| compound | space group | functional | unit cell dimension a [Å] | unit-cell parameter b [Å] | c-axis lattice parameter [Å] | theoretical density [g/cm3] | mean NN distance [Å] |
|---|---|---|---|---|---|---|---|
| In4N3As | Pmm2 | r²SCAN | 3.694 | 7.533 | 5.221 | 6.585 | 2.234 |